RPBE//rev-vdW-DF2 gives Ru(CH2CHCH2)(CH2CCH2)(ads) → Ru(CH2CHCH2)(ads) + CH2CCH2(ads) on Ru(0001) (remark: this method puts whole depositions too far uphill) a ΔEr (each adsorbed species calculated separately) of -0.38 eV.

optB88-vdW//r2SCAN+rVV10 gives the reaction aniline → C6H6N* + H* (by C-H scission) on clean (110) surface of molybdenum (lateral cell area: 1.12 nm²) (remark: not checked against measurements) a reaction energy from the separated reactants to the adsorbed products of -2.91 eV.

RPBE//rev-vdW-DF2 predicts that bond scission in adsorbed NCCN to give 2 CN* on Ir(211) (remark: not checked against measurements) has a ΔEr (each adsorbed species calculated separately) of -1.01 eV.

RPBE//rev-vdW-DF2 gives the PF2* → PF* + F* step on the Si-terminated RhSi(011) slab (MnP prototype, axes b < a < c) (remark: not checked against measurements) a ΔEr (each adsorbed species calculated separately) of -1.13 eV.

optB88-vdW//rev-vdW-DF2 gives the reaction CpH* → (Cp)* + H* on Si-terminated tetragonal MoSi2(112) (remark: not checked against measurements; the surface itself rearranges) a ΔEr (each adsorbed species calculated separately) of 0.24 eV.

rev-vdW-DF2//r2SCAN+rVV10 gives the reaction [S]* + Ta(NtBu)(NMe2)3 → NMe2* + [S]Ta(NtBu)(NMe2)2* (Ta(NtBu)(NMe2)3 = (tert-butylimido)tris(dimethylamido)tantalum) at a full inhibitor layer of butanethiol (bound by BuSH → C4H9* + S* + ½ H2; 2.7 per nm²) on clean (110) surface of tungsten (lateral cell area: 1.48 nm²) (remark: not checked against measurements; the separated products may be too high) a reaction energy from the separated reactants to the separated products of 3.00 eV.

r2SCAN+rVV10 predicts that the reaction O-H* + SiMe3(OMe) → O-SiMe3* + MeOH (SiMe3(OMe) = methoxytrimethylsilane) on amorphous SiO2 with 4.1 OH per nm² (1.45 nm² cell) (remark: not checked against measurements; one patch of a glass that a learned potential made; the slab has a lower form) has a reaction energy from the separated reactants to the adsorbed products of -0.86 eV, a reaction energy from the separated reactants to the separated products of -0.39 eV and a ΔE_des (gaseous product) of 0.47 eV.

rev-vdW-DF2 gives the reaction AlH(EtCp)* → AlH* + (EtCp)* on Al/Ni-terminated NiAl(110) (remark: this method puts whole depositions too far uphill) a ΔEr (each adsorbed species calculated separately) of 0.37 eV.

r2SCAN+rVV10//rev-vdW-DF2 predicts that CNH2(a) → NH2(a) + C(a), TiN(100), N/Ti termination (remark: not checked against measurements) has a ΔEr (each adsorbed species calculated separately) of -0.15 eV.

r2SCAN+rVV10//rev-vdW-DF2 predicts that splitting of chemisorbed Al(C2H5)2F into adsorbed Al(C2H5)2 and a fluorine adatom on Al-terminated Al3Ti(110) (remark: this method puts whole depositions too far uphill) has a ΔEr (each adsorbed species calculated separately) of 0.29 eV.

RPBE//r2SCAN+rVV10 gives the reaction H* + H* → H2(g) (recombinative desorption) at two neighbouring atoms of a step's edge (Ge-H and Ge-H) on H-passivated Si(001)-(2×1) with nonrebonded SB step edges (4.73 nm² slab cell) (remark: not checked against measurements; a state with two lone dangling bonds may have a lower, spin-polarized form; its electronic state is in doubt) a reaction energy to the separated products of 1.41 eV.

ωB97M-V//r2SCAN+rVV10 gives the etch step (*Si)SiCl3 → *SiCl + SiCl2(g) (SiCl2 leaving; once the site has reacted with 2 HCl) on Si(100)(2×1)-H, one H atop each dimer atom (lateral cell area of 1.18 nm²) (remark: r2SCAN+rVV10 missed its lab check on desorption) a reaction energy to the separated products of 1.76 eV and an energy to desorb the gaseous product of 0.41 eV.

optB88-vdW//r2SCAN+rVV10 gives the reaction WF5* + H2 → WHF4* + HF on N-WF5* on amorphous Si3N4 (4.3 NH2 nm⁻², 4.3 NH nm⁻²) formed from WF6 and N-H* by HF elimination (lateral cell area: 1.16 nm²) (remark: not checked against measurements; its edge-sharing tetrahedra may be unusually reactive; one patch of a glass that a learned potential made; the precursor's own reaction is doubtful; the slab has a lower form) a reaction energy from the separated reactants to the separated products of 1.58 eV and a reaction energy from the separated reactants to the separated products, with the surface annealed of 1.42 eV.

r2SCAN+rVV10//rev-vdW-DF2 predicts that the reaction C2H2* → CHC* + H* on Si-terminated NbSi2(10-12) (remark: not checked against measurements) has a ΔEr (each adsorbed species calculated separately) of -0.12 eV.

rev-vdW-DF2 predicts that the reaction CH3C(O)NC* → CH2C(O)NC* + H* on Ni(111) (remark: not checked against measurements) has a ΔEr (each adsorbed species calculated separately) of 0.71 eV.

RPBE//rev-vdW-DF2 predicts that the surface reaction CHOH_ads → HCO_ads + H_ads on NiSi(111), Ni/Si termination (remark: not checked against measurements) has a ΔEr (each adsorbed species calculated separately) of -1.22 eV.